With mBEEF, we obtain for FeCsSb (P4/nmm) (at 8 GPa) a N(E) within ~0.2 eV of E_F of 0.512 states/eV per atom and a max. atomic spin moment m_s of 2.753 μB. With r²SCAN, we obtain for Ta2Hf3N5 (C2/m) (+3.6% biaxial strain in the (001) plane, other dimensions held) a N(E) within ~0.2 eV of E_F of 0.298 states/eV per atom, an energy relative to the unstrained structure of 55.88 meV per atom and a mean in-plane normal stress in the tension-positive convention of 20.23 GPa. Calculations on TaBaO3 (Pm-3m) with LDA yield a N(E) within ~0.2 eV of E_F of 0.224 states/eV per atom, a Hill shear modulus of 106.0 GPa, an E_VRH of 272.5 GPa, a second-order elastic constant C11 of 419.5 GPa, a second-order elastic constant C12 of 108.6 GPa and a second-order elastic constant C44 of 81.63 GPa. With PBEsol, we obtain for Sn2CdSe3 (I4/mmm) a N(E) within ~0.2 eV of E_F of 0.123 states/eV per atom. Calculations on L12-ordered PtFe3 (+4.5% uniaxial strain along [110]) with PBEsol (remark: doubtful: the cells may differ in a second way, such as a distortion that only some of them made, so their differences needn't come from the stated change) yield a N(E) within ~0.2 eV of E_F of 0.993 states/eV per atom. Calculations on RbGeO (I4/mmm) (at 2 GPa) with optB88-vdW yield a N(E) within ~0.2 eV of E_F of 0.192 states/eV per atom. Calculations on VCr2CdO6 (R3) with PBEsol yield a N(E) within ~0.2 eV of E_F of 0.498 states/eV per atom, a spin polarization ratio near the Fermi energy of 99.99 % and a max. atomic spin moment m_s of 2.507 μB. Calculations on Pt5CoFe (R3m) (+1.5% uniaxial strain along [0001]) with BLYP yield a N(E) within ~0.2 eV of E_F of 0.976 states/eV per atom, a spin polarization ratio near the Fermi energy of -25.31 % and a max. atomic spin moment m_s of 2.926 μB. With LDA, we obtain for V2InGe (P4/mmm) a N(E) within ~0.2 eV of E_F of 0.752 states/eV per atom and a ⟨v_F⟩ of 3.706 10⁵ m/s. Calculations on RhN2 (Pnnm) (+1.6% uniaxial strain along [010], other dimensions held) with BLYP yield a N(E) within ~0.2 eV of E_F of 0.539 states/eV per atom. With GFN1-xTB (tight binding), we obtain for TaSi3C4 (Amm2) (at 6 GPa) a N(E) within ~0.2 eV of E_F of 0.510 states/eV per atom. With r2SCAN+rVV10, we obtain for PdCuSn6 (R-3) (on the lattice of PdAuSn6) (remark: doubtful) a N(E) within ~0.2 eV of E_F of 0.413 states/eV per atom. Calculations on Ga3AlTe6 (R-3) with r²SCAN yield a N(E) within ~0.2 eV of E_F of 0.262 states/eV per atom. With LAK, we obtain for Hf2GeSi2 (P4/mbm) a N(E) within ~0.2 eV of E_F of 0.621 states/eV per atom. Calculations on KRuO3 (P21/m) with AM05 yield a N(E) within ~0.2 eV of E_F of 0.675 states/eV per atom, a spin polarization ratio near the Fermi energy of 35.34 % and a max. atomic spin moment m_s of 0.506 μB. Calculations on Pt3Rh (Pm-3m) with r²SCAN yield a N(E) within ~0.2 eV of E_F of 1.706 states/eV per atom and a ⟨v_F⟩ of 3.584 10⁵ m/s. Calculations on CoNb5Si2 (P-4m2) with PBEsol yield a N(E) within ~0.2 eV of E_F of 0.694 states/eV per atom, a Hill shear modulus of 83.50 GPa, an E_VRH of 220.0 GPa, a second-order elastic constant C11 of 339.2 GPa, a second-order elastic constant C12 of 130.5 GPa and a second-order elastic constant C13 of 117.0 GPa. With PBEsol, we obtain for Ni2CaBaSi2 (P4mm) a N(E) within ~0.2 eV of E_F of 0.708 states/eV per atom. Calculations on Ga5Al3Ca2 (Amm2) with optPBE-vdW yield a N(E) within ~0.2 eV of E_F of 0.244 states/eV per atom. With PBEsol, we obtain for Ni3CoZr2Ge3 (Amm2) (-1% biaxial strain in the (001) plane) a N(E) within ~0.2 eV of E_F of 0.636 states/eV per atom, an energy relative to the unstrained structure of 3.143 meV per atom and a mean in-plane normal stress in the tension-positive convention of -3.723 GPa. With PBEsol, we obtain for KAu2PO4 (I-42m) (on the lattice of KAg2PO4) a N(E) within ~0.2 eV of E_F of 0.107 states/eV per atom. With HSE06, we obtain for AlRhMo2 (P4/mmm) (on the lattice of Mo2RhCo) a N(E) within ~0.2 eV of E_F of 0.328 states/eV per atom, a ⟨v_F⟩ of 3.595 10⁵ m/s, a Hill shear modulus of 135.9 GPa, an E_VRH of 360.3 GPa, a second-order elastic constant C11 of 677.1 GPa and a second-order elastic constant C12 of 101.6 GPa. Calculations on Cu3AsTe4 (I-42m) (+3% shear strain between [110] and [001]) with optB88-vdW yield a N(E) within ~0.2 eV of E_F of 0.502 states/eV per atom, an energy relative to the unstrained structure of 1.639 meV per atom and a τ_shear of 0.634 GPa. Calculations on Al6Cu (C2/m) (at 15 GPa) with SCAN+rVV10 yield a N(E) within ~0.2 eV of E_F of 0.291 states/eV per atom.